Computed values

Ga2Al7 in P4/mmm, (001) surface / r2SCAN meta-GGA / vacuum work function: 4.41 eV
SiNF in P-3m1 / DD-RSH-CAM / theoretical energy gap: 6.04 eV
wurtzite-derived CdGeN2, (100) surface / band alignment (HSE06, as a correction to r²SCAN+rVV10) / limiting carrier injection barrier from rutile TiO2 (HSE06): -1.91 eV / hole barrier Φh from rutile TiO2 at the HSE06 level: -1.91 eV / ΔEc vs rutile TiO2 (HSE06, most stable face): 0.83 eV
CaAc2ZrTe6 in P21/c, (110) surface / r²SCAN+rVV10 / E_surf: 0.60 J/m2